ferroelectric Pca2_1 Hf₀.₅Zr₀.₅O₂(111) film sandwiched between Ru(0001) electrodes under short-circuit conditions, 6 cation planes thick, ordered alloy, hcp Ru strained to fit the film, abrupt single-domain model, polarization counted from cubic fluorite, with Al in place of the metal of the electrode's first plane at its top interface
functional: PBEsol on r²SCAN+rVV10 geometries
remark: not checked against measurements; such voltages were far off in lab checks, mostly with the wrong sign
built-in voltage Vbi (top minus bottom electron barrier, D = 0): -0.51 V

a shorted capacitor of wurtzite Al0.67Sc0.33N (0001) between Mo(110) electrodes, 8 cation planes thick, ordered alloy with zigzag chains of the rarer cation, bcc Mo strained to fit the film, abrupt single-domain model, with 1/3 H added for each outermost cation at its top interface
functional: r²SCAN+rVV10
remark: not checked against measurements; such voltages were far off in lab checks, mostly with the wrong sign
built-in voltage Vbi (top minus bottom electron barrier, D = 0): -0.01 V

ferroelectric Pca2_1 Hf₀.₅Zr₀.₅O₂(001) film sandwiched between Mo(110) electrodes under short-circuit conditions, 8 cation planes thick, ordered alloy, bcc Mo strained to fit the film, abrupt single-domain model, polarization counted from cubic fluorite, with Hf in place of all the outermost cations at its top interface
functional: LDA on r²SCAN+rVV10 geometries
remark: not checked against measurements; such voltages were far off in lab checks, mostly with the wrong sign
built-in voltage Vbi (top minus bottom electron barrier, D = 0): -0.06 V

ferroelectric Pca2_1 ZrO₂(001) film sandwiched between W(110) electrodes under short-circuit conditions, 8 cation planes thick, bcc W strained to fit the film, abrupt single-domain model, polarization counted from cubic fluorite, with 1/2 H added for each outermost cation at its top interface
functional: TASK on r²SCAN+rVV10 geometries
remark: not checked against measurements; such voltages were far off in lab checks, mostly with the wrong sign
built-in voltage Vbi (top minus bottom electron barrier, D = 0): -0.11 V

a shorted capacitor of tetragonal (P4mm) PbZr0.5Ti0.5O3 (001) between Ag(001) electrodes, 16 cation planes thick, ending in (Zr,Ti)O2 below and PbO above, ordered alloy, fcc Ag strained to fit the film, single domain
functional: r²SCAN+rVV10
remark: not checked against measurements; sensitive to the k-mesh; an interface reacted; such voltages were far off in lab checks, mostly with the wrong sign
built-in voltage Vbi (top minus bottom electron barrier, D = 0): 0.26 V

a shorted capacitor of polar (Pca21) Hf0.5Zr0.5O2 (111) between Pt(111) electrodes, 6 cation planes thick, ordered alloy, fcc Pt strained to fit the film, abrupt single-domain model, polarization counted from cubic fluorite, with 1/2 O removed for each outermost cation at its top interface
functional: PBEsol on r²SCAN+rVV10 geometries
remark: not checked against measurements; an electrode reconstructed; such voltages were far off in lab checks, mostly with the wrong sign
built-in voltage Vbi (top minus bottom electron barrier, D = 0): -0.21 V

capacitor at V = 0 (film: wurtzite Al₀.₆₇Sc₀.₃₃N (0001), both electrodes: TiN (111) with Ti termination), 8 cation planes thick, ordered alloy with zigzag chains of the rarer cation, rock-salt TiN strained to fit the film, abrupt single-domain model, with W in place of the metal of the electrode's first plane at its top interface
functional: LDA on r²SCAN+rVV10 geometries
remark: not checked against measurements; the electrode is strained by up to 5.6%; an electrode reconstructed; such voltages were far off in lab checks, mostly with the wrong sign
built-in voltage Vbi (top minus bottom electron barrier, D = 0): -0.10 V